DFT results

Task: estimate the LDA result for Ru (space group R-3m).
Answer: N(E) within ~0.2 eV of E_F 0.867 states/eV per atom and mean magnitude of the group velocity on the Fermi surface 5.424 10⁵ m/s

Task: estimate the PBEsol+D3(BJ) result for a (100) slab of Mg₃Si₂ (around 8 angstroms thick, outermost magnesium swapped out for zinc).
Answer: N(E) within ~0.2 eV of E_F 0.326 states/eV per atom

Task: estimate the r2SCAN result for the (100) surface of LaYBi (space group I4/mmm) (8.9 Å film).
Answer: N(E) within ~0.2 eV of E_F 1.191 states/eV per atom

Task: estimate the HSE06 result for a (100) slab of PtCoFe₂ (space group I4̄m2) (7.2 Å thick film) (remark: doubtful: the cells may be in different spin or electronic states, so their differences needn't come from the stated change).
Answer: N(E) within ~0.2 eV of E_F 0.237 states/eV per atom, spin polarization near E_F -13.82 % and highest spin moment of any atom 3.403 Bohr magnetons

Q: What does MS-PBEl give for a (001) slab of AuCaSr₂ (space group Pnma) (10.7 Å thick film)?
A: The N(E) within ~0.2 eV of E_F is 0.893 states/eV per atom.

Task: estimate the HSE06 result for CoRuTa (space group P6₃/mmc).
Answer: N(E) within ~0.2 eV of E_F 0.403 states/eV per atom

Task: estimate the r2SCAN result for a (112̄0) slab of GaSrSi (space group P6̄m2) (16.6 Å thick film).
Answer: N(E) within ~0.2 eV of E_F 0.306 states/eV per atom

Q: What does r2SCAN give for the (11-20) surface of PtPd3 (space group P-6m2) (8.2 Å film) (remark: doubtful)?
A: The N(E) within ~0.2 eV of E_F is 2.047 states/eV per atom.

Task: estimate the HSE06 result for the (100) surface of BaRu2Ge2 (space group Fddd) (6.3 Å film).
Answer: N(E) within ~0.2 eV of E_F 0.306 states/eV per atom

Q: What does OFR2 give for BaIrNiAs2 (space group I-4m2)?
A: The N(E) within ~0.2 eV of E_F is 0.913 states/eV per atom.

Task: estimate the WC result for the (100) surface of Nb7Ru (space group I4/mmm) (11.4 Å film) (remark: doubtful).
Answer: N(E) within ~0.2 eV of E_F 0.884 states/eV per atom

Q: What does r2SCAN give for Pd₄Pt (space group I4/m)?
A: The N(E) within ~0.2 eV of E_F is 1.943 states/eV per atom.

Q: What does r2SCAN give for a (101) slab of InAg₂ (~8 Å thick ({610} of the parent cubic lattice), outermost In replaced by Bi)?
A: The N(E) within ~0.2 eV of E_F is 0.361 states/eV per atom.

Q: What does MS1 give for a (112̄0) slab of AuYSi (space group P6̄m2) (10.7 Å thick film)?
A: The N(E) within ~0.2 eV of E_F is 0.413 states/eV per atom.

Q: What does r2SCAN give for the (100) surface of CaMgPt2Al (space group I-4m2) (12.3 Å film)?
A: The N(E) within ~0.2 eV of E_F is 0.371 states/eV per atom.

Q: What does HSE06 give for a (110) slab of Pt₂TaMg (space group P4/mmm) (8.1 Å thick film)?
A: The N(E) within ~0.2 eV of E_F is 0.468 states/eV per atom.

Task: estimate the MVS result for the (110) surface of Hf4Pd (space group I4/mmm) (6.8 Å film).
Answer: N(E) within ~0.2 eV of E_F 0.912 states/eV per atom

Q: What does mBEEF give for the (110) surface of Mo2GeSi3 (space group P4mm) (9.1 Å film)?
A: The N(E) within ~0.2 eV of E_F is 0.409 states/eV per atom.

Q: What does HISS give for a (100) slab of SnPd₂Ca (around 8 Å in thickness, indices relative to the ordered structure's axes, outermost Sn exchanged for Al)?
A: The N(E) within ~0.2 eV of E_F is 0.370 states/eV per atom.

Q: What does PBEsol give for a (010) slab of AlMo₃V₃ (space group P1̄) (11.3 Å thick film)?
A: The N(E) within ~0.2 eV of E_F is 0.854 states/eV per atom.

Q: What does r²SCAN+SOC give for a (001) slab of La₂Mg (space group Cmcm) (14.3 Å thick film) (remark: doubtful: the cells may differ in a second way, such as a distortion that only some of them made, so their differences needn't come from the stated change)?
A: The N(E) within ~0.2 eV of E_F is 1.142 states/eV per atom.

Task: estimate the BEEF-vdW result for the (001) surface of EuGa (space group C2/m) (10.5 Å film).
Answer: N(E) within ~0.2 eV of E_F 1.030 states/eV per atom, spin polarization near E_F 30.97 % and highest spin moment of any atom 6.675 Bohr magnetons

Task: estimate the r²SCAN+rVV10 result for a nanosheet of Sn₄MoS₁₀ (space group C2/m) (1 layer thick).
Answer: N(E) within ~0.2 eV of E_F 0.161 states/eV per atom, spin polarization near E_F 99.78 % and highest spin moment of any atom 1.455 Bohr magnetons

Q: What does r²SCAN+SOC give for a (112̄0) slab of Nb₂TaTiC₃ (space group R3m) (6.2 Å thick film)?
A: The N(E) within ~0.2 eV of E_F is 0.627 states/eV per atom.

Task: estimate the LDA result for a (112̄0) slab of Sc₂YN (space group R3̄m) (6.5 Å thick film).
Answer: N(E) within ~0.2 eV of E_F 1.267 states/eV per atom

Task: estimate the r2SCAN result for the (10-10) surface of Fe2Rh3Cu (space group P-3m1) (3.6 Å film).
Answer: N(E) within ~0.2 eV of E_F 0.734 states/eV per atom, spin polarization near E_F -63.33 % and highest spin moment of any atom 3.461 Bohr magnetons

Task: estimate the PBEsol result for a (112̄0) slab of GaNb₄C₂P (space group P6̄m2) (4.8 Å thick film).
Answer: N(E) within ~0.2 eV of E_F 0.639 states/eV per atom

Q: What does r2SCAN give for a (110) slab of ZnRh₂Ge (space group P4/mmm) (4.2 Å thick film)?
A: The N(E) within ~0.2 eV of E_F is 0.625 states/eV per atom.

Q: What does WC give for a (110) film of TiTaWAl (about 12 Å thick, with Ag for the outermost Al)?
A: The N(E) within ~0.2 eV of E_F is 0.728 states/eV per atom.

Task: estimate the PBEsol result for MnKTe₂ (space group I4̄m2).
Answer: N(E) within ~0.2 eV of E_F 0.387 states/eV per atom, mean magnitude of the group velocity on the Fermi surface 4.182 10⁵ m/s, spin polarization near E_F 99.92 % and highest spin moment of any atom 3.817 Bohr magnetons

Q: What does N12-SX give for Sc₂Si₃ (space group Fdd2)?
A: The N(E) within ~0.2 eV of E_F is 0.218 states/eV per atom.

Task: estimate the LDA result for a (001) slab of SnV (space group I4/mmm) (22.3 Å thick film).
Answer: N(E) within ~0.2 eV of E_F 0.701 states/eV per atom